Computed values

According to r2SCAN+rVV10, neutral Se_Pb (site 4 of 4) in monoclinic Pb7S4Se3 (C2/m, monoclinic) (42-atom cell, μi = μi(pure element)) has a defect formation enthalpy ΔHf of 2.6 eV.
According to GGA-PBEsol, monoclinic Na3Li2RuO4 (C2, monoclinic) has a net magnetic moment μ of 0.3 μ_B/atom.
At the HSE level, a rhombohedral Ag4In(0001) slab (R-3m, rhombohedral) (11.7 Å thin film) shows a calculated VBM–CBM gap of 0.0 eV.
At the r²SCAN level, monoclinic Y4In2O (P21/m, monoclinic) shows a unit cell dimension a of 6.362 Å, a b of 6.859 Å, a lattice constant c of 9.061 Å, a density ρ of 5.393 g cm⁻³, a mean distance to the closest neighbouring atom of 2.474 Å and a β (conventional cell) of 110.5 °.
At the r2SCAN+rVV10 level, orthorhombic Sr5Pb3F (Fmmm, orthorhombic) shows an average DOS within approximately ±0.4 eV of the Fermi level of 0.563 states/eV per atom.
According to DFT-LDA, ZrPdPtSi2 (I-4m2) has an average DOS within approximately ±0.4 eV of the Fermi level of 0.536 states/eV per atom.
According to r²SCAN, Pb_Sb in rhombohedral Y8GaSb3Te4 (R-3m, rhombohedral) (on 1 of 6 sublattice sites) has an average DOS within approximately ±0.4 eV of the Fermi level of 0.270 states/eV per atom.
At the HSE03 level, Ta2Fe3Co (P63/mmc) shows an average DOS within approximately ±0.4 eV of the Fermi level of 0.641 states/eV per atom, a spin polarization around the Fermi energy of 41.72 % and a max. atomic spin moment ms of 3.069 μB.
According to HSE, a tetragonal Zr2Sb(100) slab (I4/mmm, tetragonal) (6.1 Å thin film) has an electron work function of 3.5 eV.
According to GGA-PBEsol, hexagonal Ti2Ta (P6/mmm, hexagonal) has a lowest q = 0 optical phonon frequency ν_opt (minus sign if imaginary) of 74.87 cm^-1.
At the GGA-PBEsol level, a tetragonal EuAgSeF(100) slab (P4/nmm, tetragonal) (10.2 Å thin film) (remark: doubtful) shows an electron work function of 3.2 eV.
At the r²SCAN level, Mn_W (6-fold site) in trigonal Zr3W3Al2C4 (P-3m1, trigonal) (on 1 of 12 sublattice sites) (remark: doubtful) shows a substitution energy of 0.6 eV.
At the GGA-PBEsol level, a CaAl2Si2-type BaMg2As2(11-20) slab (6.7 Å thin film) shows an E_vac − E_VBM of 3.9 eV.
According to PET-OMAD-S (machine-learned potential), S_Se (5-fold site) in monoclinic KZrSe2F (P21/m, monoclinic) (on 1 of 16 sublattice sites) has a substitution energy of -0.4 eV.
According to MACE-MPA-0 (machine-learned potential), Pd4SeS7 (R3) has a modulus of rigidity (Hill average) of 16.42 GPa, a Young's modulus E in the Hill approximation of 45.49 GPa, a Γ-point frequency of the computational cell's topmost phonon branch of 418.4 cm^-1, a Poisson's ratio (Hill) of 0.385, an aggregate compressional wave velocity VP of 3.935 km s⁻¹ and a transverse wave speed cT in a polycrystalline solid of 1.703 km s⁻¹.
At the HSE level, Ag_Hg (10-fold site) in monoclinic Ba3Hg10In (C2/m, monoclinic) (on 1 of 20 sublattice sites) shows an average DOS within approximately ±0.4 eV of the Fermi level of 0.443 states/eV per atom.
At the SevenNet-l3i5 (machine-learned potential) level, Zr_Zn in stannite-type Cu2ZnSiTe4 (on 1 of 5 sublattice sites) shows a substitution energy of 0.1 eV.
At the PET-OMat-S (machine-learned potential) level, neutral V_Ba in tetragonal Ba2Au4GaGe3 (P-4m2, tetragonal) (30-atom cell, μi = μi(pure element)) shows a defect formation enthalpy ΔHf of 3.2 eV.
At the SevenNet-l3i5 (machine-learned potential) level, cubic BaPbHf2O6 (Fm-3m, cubic) shows a volume of 15 Å³/atom.
According to GAM, orthorhombic Na2CoSe2 (Ibam, orthorhombic) (remark: not the ground state) has an average DOS within approximately ±0.4 eV of the Fermi level of 0.556 states/eV per atom, a spin polarization around the Fermi energy of -82.96 % and a max. atomic spin moment ms of 2.161 μB.
At the HISS level, an orthorhombic Ni3P(001) slab (Cmcm, orthorhombic) (6.6 Å thin film) shows a calculated VBM–CBM gap of 0.0 eV. In experiments on bulk Ni3P (I-4), the band gap is 0 eV (a metal, no gap).
According to GGA-PBEsol, a cubic MnNiSn(110) slab (F-43m, cubic) (6.1 Å thin film) has an average DOS within approximately ±0.2 eV of the Fermi level of 0.789 states/eV per atom and a max. atomic spin moment ms of 3.761 μB.
At the HSE level, Mg substituting for In in Pd2InSb (P-6m2) (1 in 8) (remark: doubtful) shows a substitution energy of 0.0 eV.
At the HSE level, neutral Al_W (site 3 of 4) in trigonal NbW4AlN6 (P3m1, trigonal) (48-atom cell, μi = μi(pure element)) (remark: doubtful: it includes the strain energy of another functional's geometry) shows a defect formation enthalpy ΔHf of -1.1 eV.